At the rev-vdW-DF2 level, the reaction CHCHCHCHCCH* → CHCHCCHCCH* + H* on Ir(100) shows a TS C···H distance (bond cleavage) of 1.39 angstrom, a magnitude of the imaginary frequency at the transition state in the rigid-slab approximation of 516 cm-1, a net Bader charge of the adsorbate at the transition state of -0.75 e and a ΔZPE‡ (forward) of -0.19 eV.